DFT-PBEsol run on ordered Sc₂P₀.₅As₀.₅Bi (P2/m), at a pressure of 1 GPa finished: density of states within about 0.2 eV of the Fermi level = 0.385 states/eV per atom